Simulation summary

According to HSE06, Be on Al's site next to interstitial H in wurtzite AlN in P63mc (net spin 1 μB at charge -1 and 0 μB at charge -2) (remark: one charge is never the lowest (negative U); the pair isn't bound at some charges; such values missed their lab check) has a PL FWHM (0 K, electron capture, initial charge -1) of 0.84 eV and a full width at half maximum of the emission band at 0 K for hole capture at charge -2 of 0.64 eV.

At the HSE06-D3(BJ)//r²SCAN+rVV10 with a CCSD(T) cluster correction level, the etch step (*CH2)SiF3 + HF(g) + H2O(g) → *CH3 + H2O(g) + SiF4(g) (HF breaking the last Si-C back bond, with H2O as the proton's relay) on α-cristobalite SiO2(101) at a single-silanol coverage of 4.9 groups/nm² (simulation box with 1.63 nm² in-plane area) (remark: not checked against measurements) shows a coadsorption energy E_coads of both reactant molecules (negative = bound) of -1.27 eV, an E(separated products) − E(separated reactants) of -1.08 eV, a reaction energy before product desorption (relative to isolated reactants) of -1.74 eV and a total desorption energy of the two gaseous products of 0.66 eV.

At the RPBE on r²SCAN+rVV10 geometries level, one Y atom on free-standing monolayer h-BN with a 21.8° tilt boundary of pentagons and heptagons, with N-N bonds (remark: the same calculation in r2SCAN+rVV10 missed its lab check) shows an E_bind at the most favourable binding site, free-atom reference, positive when bound of 3.40 eV and an energy at the most stable site relative to an adatom on the pristine sheet of -3.45 eV.

According to ωB97M-V//r²SCAN+rVV10, SiH3(NMe2) adsorbed on InP(100)-(2×2), ending in P dimers with one H each (associative (non-dissociative) adsorption at 0.72 nm⁻²) (remark: not checked against measurements) has a binding energy to the surface (negative if bound) of -0.60 eV.

At the RPBE on r²SCAN geometries level, a recoiling Si atom in SiC in P63mc (4H polytype, on one of the polytype's inequivalent sites, bonded to 4 C, 192-atom cell at 0 K, kicked about 3° off [0001], 3° from pointing at a bonded neighbour, on a line that passes 0.1 Å from the C atom 1.9 Å ahead, one trajectory after a recoil of 61.6 eV) (remark: not checked against measurements) shows an excess energy of the relaxed damaged cell over the undamaged cell of 5.45 eV.

At the PBEsol (partly with r²SCAN force constants) + T-matrix and Boltzmann transport level, a titanium interstitial defect in c-BAs (q = +1, 3 unpaired spins, without phonon-carrier scattering) (remark: the same calculation in r2SCAN missed its lab check on dopants that give free carriers; leaves out scattering by the defect's spin or reorientation) shows a defect concentration for a 10% reduction in lattice thermal conductivity at 300 K of 3.3e+17 per cm³ and a defect concentration for a 50% reduction in lattice thermal conductivity at 300 K of 3.7e+18 per cm³.

According to PBEsol with a finer k-mesh on r²SCAN+rVV10 geometries, a shorted capacitor of polar (Pca21) HfO2 (001) between Ti-ended TiN(111) electrodes (8 cation planes thick, rock-salt TiN strained to fit the film, abrupt single-domain model, polarization counted from cubic fluorite, with 1/2 O removed and 1/2 F added for each outermost cation at its top interface, at the top electrode) (remark: the same calculation in r2SCAN+rVV10 missed its lab check; includes any change in the interface's bonding) has an n-type Schottky barrier for P away from the electrode relative to P toward it of 0.27 eV.

At the r2SCAN level, an O vacancy with added S near the interface of amorphous Al2O3 on β-Ga2O3(-201) (within non-crystalline Al2O3, 1.1 Å from interface no. 1) (remark: one site in one model; a lower structure may be missing; not checked against measurements) shows a binding energy (positive if bound) relative to a free S atom (Fermi level at mid-gap of β-Ga2O3) of 2.98 eV.

According to r²SCAN on HSE06 geometries, an oxygen vacancy defect adjacent to a silicon-on-hafnium substitution in ordered Hf0.5Zr0.5O2 in No. 7 (polar orthorhombic phase, Hf and Zr in alternate (001) planes, charge +1, spin 1/2, on the O site with 2 Hf and 2 Zr at a mean 2.19 Å, about C1 symmetry, nucleus: O with 2 Zr at 2.05 to 2.10 Å and 1 Hf at 2.14 Å, 5.09 Å from the atom with the most spin) (remark: this charge is never the stable one; in a test radical the isotropic part was over 25% off the all-electron value) has a ¹⁷O Fermi contact term of -9.60 MHz and a ¹⁷O dipolar hyperfine coupling T (A∥ = a_iso + 2T) of -2.15 MHz.

At the level of a collision-limit estimate on PBE0-D3(BJ), the gas-phase reaction [Zr(SiH3)4]2 → 2 Zr(SiH3)4 (remark: not checked against measurements; a species has a lower, rearranged form) shows a log10 of an upper bound on the high-pressure rate constant in s⁻¹ at 200 °C of -27.0, a log10 of an upper bound on the high-pressure rate constant in s⁻¹ at 300 °C of -18.1 and a log10 of an upper bound on the high-pressure rate constant in s⁻¹ at 400 °C of -11.9.

According to r2SCAN, an extra Ti atom in amorphous In2O3 (charge +4, mean over cells' lowest sites) (remark: a learned potential made the glass) has a net atomic charge of Ti from Bader analysis of 2.29 e and a M_tot of 0.0 Bohr magnetons.

At the ωB97M-V/SMD//B3LYP-D4 level, the third intermediate in the aqueous cleavage of the Si-N bond of SiF3-N(CH3)2 (a cluster model of SiCN) by water (helped by H3PO4) (3 further explicit waters, etchant at 1 mol/L, associative path; at this point: adduct) shows a Wiberg bond index (WBI) for the Si-N bond to the departing group of 0.46, a net atomic charge of the silicon centre from intrinsic atomic orbitals of 2.00 e, an IAO charge on the leaving N of -0.49 e and a WBI(Si–O, new bond) of 0.70.